DFT results

Crystal & Space group & Case & measured & Functional & Remark & Result \\
\hline
SrGeF6 & R-3 & neutral Cu interstitial, 32-atom cell & - & HSE06 & doubtful & calculated largest spacing between adjacent energy levels near the Fermi level 2.860 eV \\
ordered Rb$_{0.5}$K$_{0.5}$AgTe & P$\bar{3}$m1 & - & - & HSE06 & - & cell volume per atom 33.8 A^3/atom \\
Ir$_3$Rh & P6$_3$/mmc & (0001) facet, 4.4 Å film & - & PBEsol & - & electronic density of states near the Fermi level (within about 0.2 eV) 1.457 states/eV per atom \\
calcium tungstate (CaWO$_4$) & P2/c & - & CaWO4 (I41/a): Young's modulus 96 GPa; CaWO4 (tetragonal, I41/a): shear modulus 37.41 GPa (293 K, Hill average of single-crystal elastic constants), Poisson's ratio 0.293 (295 K, Hill average of single-crystal elastic constants), longitudinal speed of sound 4.553 km/s (295 K, Hill average of single-crystal elastic constants), transverse speed of sound 2.465 km/s (295 K, Hill average of single-crystal elastic constants), Debye temperature 349.1 K (293 K, from elastic constants, Hill average of single-crystal elastic constants) & PBEsol & - & isotropic shear modulus μ (Hill approximation) 33.74 GPa; Hill-averaged Young's modulus 89.06 GPa; Poisson's ratio (Voigt–Reuss–Hill average) 0.320; aggregate compressional wave velocity V$_P$ 4.502 km s⁻¹; polycrystalline shear wave velocity 2.317 km s⁻¹; elastic-constant Debye temperature T$_D$ 331.3 K \\
Sr2AuCu & P21/m & (010) surface, 6.7 Å film & - & HSEsol+SOC & - & calculated band-gap energy 0.00 eV \\
Al$_8$P$_5$Bi$_3$ & Pm & - & - & PBEsol & - & bulk modulus K 64 GPa \\
Ba3CaS4 & Cmmm & - & - & HSE06 & - & calculated band-gap energy 3.08 eV \\
Pt$_2$Ag$_3$ & I4/mmm & - & - & HSE12 & - & calculated band-gap energy 0.00 eV \\
Ti$_6$Ir$_7$Al$_{16}$ & Fm$\bar{3}$m & Rh$_{\mathrm{Ir}}$ (site 2 of 2), 1 in 7 & - & HSE06 & - & electronic density of states near the Fermi level (within about 0.4 eV) 0.395 states/eV per atom \\
YNi$_4$In & F$\bar{4}$3m & Va$_{\mathrm{In}}^{0}$, 24-atom cell, from the pure elements & - & PET-OMat-S (machine-learned potential) & - & defect formation energy 1.39 eV \\
SrPdSb & P63/mmc & neutral B interstitial, 24-atom cell & - & PBEsol & doubtful & electronic density of states near the Fermi level (within about 0.4 eV) 0.364 states/eV per atom \\
Hf$_2$Zn$_2$Ga & Cmmm & - & - & HSE12+SOC & - & electronic density of states near the Fermi level (within about 0.2 eV) 0.293 states/eV per atom \\
Pt$_7$Cu & Fm$\bar{3}$m & Au$_{\mathrm{Pt}}$ (next to 12 Pt), 1 in 28 & - & r²SCAN & - & energy of substitution 0.54 eV \\
RaHN & I4mm & Va$_{\mathrm{N}}^{0}$, 24-atom cell & - & r²SCAN & - & calculated largest spacing between adjacent energy levels near the Fermi level 1.505 eV; calculated energy gap between occupied and unoccupied states 0.000 eV \\
Ba$_9$In$_4$ & I4/m & (101) facet, 16.2 Å film & - & r2SCAN+SOC & - & workfunction 2.23 eV \\
Mg$_2$Au$_3$Bi & P4/mmm & (101) facet, 9.5 Å film & - & r²SCAN & - & workfunction 3.94 eV \\